Calculated properties

An O atom (bonded to 4 In at 2.12 to 2.31 Å) in amorphous In-Ga-Zn oxide (In:Ga:Zn = 3:1:1) (defect-free, quenched sample 7) was studied in r²SCAN with semicore states (remark: such values missed their lab check; a learned potential made the glass), where its ¹⁷O quadrupolar coupling constant C_Q equals 3.12 MHz.
gaseous B(CF3) (name: (trifluoromethyl)boron) was studied in G0W0@ωB97X-D3(BJ)//ωB97X-D3(BJ) (remark: not checked against measurements), where its binding energy of occupied level 6 counted down from the HOMO, degenerate levels counted once equals 20.8 eV, its binding energy of occupied level 7 counted down from the HOMO, degenerate levels counted once equals 21.1 eV, its binding energy of occupied level 8 counted down from the HOMO, degenerate levels counted once equals 24.4 eV, its binding energy of occupied level 9 counted down from the HOMO, degenerate levels counted once equals 38.8 eV and its binding energy of occupied level 10 counted down from the HOMO, degenerate levels counted once equals 41.0 eV.
Nb on In's site in InAlP2 in P-4m2 was studied in DD-RSH-CAM (remark: a charge may not be stable), where its highest stable charge state equals 2 e.
An Al atom (bonded to 4 O at 1.73 to 1.85 Å; 2.3 Å from the defect's centre; 3.6 Å into the amorphous Al2O3 from the interface) at an O vacancy (charge 0; 5.2 Å into the amorphous Al2O3 from the interface) in a stack of amorphous SiO2 capped with amorphous Al2O3 was studied in r²SCAN ΔSCF on HSE06 geometries (remark: atoms' shifts narrowly missed their lab check; one small model of the interface; the frozen core made Al's shifts 12% off in test molecules), where its ΔBE (Al 2p, same atom, with defect minus without) equals -0.44 eV.
Within rev-vdW-DF2, Si adatom on Pt(111) is found to have a closest Si(ads)–Pt(surf) contact of 2.33 Å.
an O vacancy with 2 neighboring O replaced by 2 N, near the a-SiO2/a-InGaZnO4 interface (6.4 Å into the amorphous InGaZnO4 from interface 1) was studied in HSE06 hybrid DFT (remark: one site in one model; shallow levels aren't counted; the defect moves or rebonds away from this site; a nearby site is lower; a lower state of another sort isn't counted; includes a wider rearrangement of the stack; a more oxidized form may be more stable), where its preferred charge state for a Fermi level at the valence band top of amorphous InGaZnO4 equals 6 e and its stable charge state with the Fermi level at the conduction band minimum of a-InGaZnO4 equals 0.00 e.
a bilayer of SnSSe (S-Sn-Se from the bottom) on SnSe2 in AbC BaC stacking (sites lettered from the bottom, anions in capitals, strained to a common lattice) was studied in r²SCAN+rVV10 (remark: not checked against measurements), where its energy measured from that of the AbC AcB stacking sequence equals -1.87 meV per unit cell, its interlayer gap Δz between the interfacial atomic planes equals 3.046 Å, its electrostatic potential step Δφ across the slab (vacuum above minus below) equals 207.4 mV, its ω_shear (rigid layers) equals 17.2 cm⁻¹, its rigid-layer compressional mode frequency equals 26.9 cm⁻¹ and its 2D electron density lost by the bottom layer to the top layer equals 3.01 ×10¹² cm⁻².
Within HSE06 hybrid DFT, a Hf atom (bonded to 7 O at 2.04 to 2.37 Å; 5.3 Å into the amorphous HfO2 from the SiO2/HfO2 interface nearest the channel's lower face) in a stack of HfO2/nitrided SiO2 on Si(001) (remark: one small model of the interface) is found to have a hafnium partial atomic charge (IAO scheme, ground state) of 1.56 e.
Within r²SCAN-D4//ωB97X-D3(BJ), the exchange reaction Ta(CH3O)2(CH3)3(g) + Al(CH3)3(g) → Ta(CH3O)(CH3)4(g) + Al(CH3O)(CH3)2(g) (remark: not checked against measurements) is found to have a H(products) − H(reactants) at 298 K of 61.9 kJ mol⁻¹.
Within r2SCAN meta-GGA, B on Si's site next to O on N's site in Si2N2O in Cmc21 (in its lowest form at each charge) (remark: not checked against measurements) is found to have a lowest principal value of the force dipole tensor at defect charge q = 0 (positive when it dilates the crystal) of -13.5 eV, an intermediate eigenvalue of the elastic dipole tensor in charge state 0 (positive for lattice expansion) of -6.4 eV and a largest eigenvalue of the defect force-dipole tensor at charge 0 (positive when the defect expands the lattice) of 2.5 eV.
Si–O bond cleavage in the silicon oxynitride cluster model Si(NH2)3-OSiH3 by H3PO4 together with H3O⁺ in aqueous solution (3 further explicit waters, etchant at 1 mol/L, its parts already together, associative path) was studied in PBE0-D3(BJ)/SMD//B3LYP-D4 (remark: this method missed its lab check), where its G(reactant complex) − G(separated reactants) at 25 °C equals -35.3 kJ mol⁻¹, its Gibbs energy of activation Δ‡G for TS1 measured from the isolated reactants (formation of the Si-O bond, 25 °C) equals -12.8 kJ mol⁻¹, its ΔG for forming the first intermediate, an adduct, from the separate reactants at 25 °C equals -105.4 kJ mol⁻¹, its relative Gibbs energy of TS2 (2 H transfers, 25 °C, separated reactants = 0) equals -83.9 kJ mol⁻¹, its ΔG(separated reactants → adduct Int2) at 25 °C equals -90.5 kJ mol⁻¹ and its Gibbs free energy of TS3 (Si–O bond formation with H transfer) relative to the separated reactants at 25 °C equals -73.0 kJ mol⁻¹.
The Au_{Hf} defect in HfZrO4 in #7 (net spin 1 μB at charge -2 and 0 μB at charge -3) was studied in HISS (remark: it has rearranged away from the named sites; the host also self-traps holes; such values missed their lab check), where its vertical emission energy for radiative hole capture at charge state -3 equals 2.13 eV and its E_opt (vertical), hole photoionization to the valence band from charge -2 equals 5.57 eV.
Within RPBE, Mn substituting for Si at the coincidence interface of C54 TiSi2(001) with N-terminated wurtzite AlN(000-1) (one solute atom per 0.79 nm², matched at 4:9 surface cells, rotated by 0.1°, AlN strained by 2.5% and 1.9%, with a the shortest axis and c the longest) (remark: the same calculation in r2SCAN missed its lab check; an idealized interface, with no sites tried inside the AlN; the conductor would break within itself first; the fracture surfaces are metastable) is found to have a Rice-Wang strengthening energy per solute atom (positive = strengthening, negative = embrittling), solute remaining on the TiSi2 surface of 0.23 eV.
WC in #187 (WC-type structure, in compression along [10-10], other stresses relaxed) was studied in DFT (PBEsol), where its true compressive stress at 0.8% compression equals 5.07 GPa, its true compressive stress at 2% compression equals 13.1 GPa, its true compressive stress at 4% compression equals 27.1 GPa, its true compressive stress at 6% compression equals 42.0 GPa, its true compressive stress at 8% compression equals 58.2 GPa and its true compressive stress at 10% compression equals 74.4 GPa.
Within ωB97M-V//ωB97X-D3(BJ), the gas-phase dissociation Mo(NMe2)2⁺ → Mo(NMe2) + NMe2⁺ (rearranged) (remark: not checked against measurements) is found to have a D(0 K) of 3.03 eV.
GaMe3 adsorbed on bare zinc-blende ZnS(110) (coverage 0.82 per nm², intact) was studied in RPBE-D3//r²SCAN+rVV10 (remark: the same calculation in r2SCAN+rVV10 missed its lab check), where its adsorption energy, defined as E(adsorbate/surface) − E(surface) − E(free adsorbate) equals -0.89 eV.
Within ωB97M-V/SMD//B3LYP-D4, the aqueous cleavage of the Ta-O bond of TaO(OH)2-OTaO(OH)2 (a cluster model of Ta2O5) by HF (6 further explicit waters, etchant at 1 mol/L, a path on which the metal first binds the new group) (remark: this method missed its lab check; includes the metal's uptake of water; the metal may hold too few waters; forms with a further bridge, which can be much lower, were left out) is found to have a relative free energy of the product complex (PC) at 25 °C, with the sum of the isolated reactants set to zero of -107.1 kJ mol⁻¹.
An H atom (of a hydroxyl; nearest O at 0.990 and 1.90 Å; its O has Ga at 1.95 Å (which has 4 O), In at 2.20 Å (5 O), In at 2.35 Å (6 O)) at interstitial H (charge +1; as a hydroxyl; nearest metals Ga at 2.4 Å, In at 2.5 Å, In at 2.8 Å, In at 2.9 Å and In at 3.0 Å) in amorphous In-Ga-Zn oxide (In:Ga:Zn = 3:2:1) was studied in LAK on r²SCAN geometries (remark: such values missed their lab check, which had only other elements; a learned potential made the glass), where its nuclear quadrupole coupling constant C_Q of ²H equals 0.223 MHz and its electric field gradient asymmetry parameter equals 0.07.
ferroelectric orthorhombic (Pca2_1) Hf0.5Zr0.5O2(111) sandwiched between short-circuited Rh(111) electrodes (6 cation planes thick, ordered alloy, fcc Rh strained to fit the film, abrupt single-domain model, polarization counted from cubic fluorite, with 1/2 O added for each outermost cation at its top interface, polarized away from the top interface) was studied in PBEsol on r²SCAN+rVV10 geometries (remark: the same calculation in HSE06 missed its lab check), where its n-type SBH (polarization away from the interface) equals 2.30 eV, its Φn (P pointing toward the interface) equals 1.94 eV, its p-type Schottky barrier with polarisation pointing away from the interface equals 1.70 eV and its hole injection barrier at the electrode to which the polarization points equals 2.06 eV.
Interstitial Fe in β-Si3N4 in P63/m (charge +2, 4 unpaired electrons) was studied in r2SCAN meta-GGA, where its Fe–N distance to the 4 nearest N neighbors equals 2.38 Å and its d(Fe–N) for the 5th–6th nearest N atoms equals 2.40 Å.
Within PBEsol on r²SCAN+rVV10 geometries, a free-standing ZrO2 slab (parent phase: polar orthorhombic Pca21, orientation: (001), cation layers: 6) (polar axis c, with 1 × (O replaced by 2 F) on each face per 27 Å² cell, faces named by its polarization as cut) (remark: not checked against measurements; the film left that phase as it relaxed, and what it became depends on the search; rough, as the bare film leaves this phase) is found to have a ΔE_rxn per O exchanged for 2 F (clean-slab reference, HF consumed, H2O formed, negative if favored) of -2.606 eV.
The band of the O-H stretch of hydrogen-bonded OH bonded to Si (one mode per cell) at the reacting site after the step O-HfCl3* + tBuOH → O-HfCl2(OtBu)* + HCl (earlier: HfCl4 binds at O-H and loses Cl as HCl) on hydroxylated (101) face of α-cristobalite SiO2 with 4.9 OH nm⁻² present as single silanols (1.6 nm² cell) was studied in DFT (PBEsol) (remark: such values missed their lab check in r2SCAN+rVV10; the product may have lower forms), where its harmonic wavenumber equals 3063 cm⁻¹.
Within HSE06 hybrid DFT, the Sn_{Si}–Cu_{i} pair in Si (charge 0, spin 1/2, about C2v symmetry, nucleus: Si with 4 Si at 2.36 to 2.38 Å and 1 Cu at 2.77 Å, 2.77 Å from the atom with the most spin) (remark: probably depends on the cell's size) is found to have a net spin within the atom's Voronoi cell of 0.013 electrons, a s-orbital spin population in the atom's PAW sphere of 0.003 electrons, a site-projected net spin of p character (PAW sphere) of -0.001 electrons and a d-orbital spin population in the atom's PAW sphere of 0.002 electrons.
a silicon vacancy close to the Si(111)/SiO2 interface (1.9 Å into the Si from interface 1, at a site bonded to 4 Si) was studied in HSE06 hybrid DFT (remark: one site in one model; a nearby site is lower; a lower state of another sort isn't counted; this method missed its lab check), where its (+1/0) charge transition level above the Si VBM equals 0.17 eV, its (+1/0) charge transition level below the CBM of Si equals 0.95 eV, its thermodynamic charge-state transition energy (+1/0) measured from the valence band top of amorphous SiO2 equals 3.67 eV and its EC − Et (+1/0, a-SiO2) equals 3.80 eV.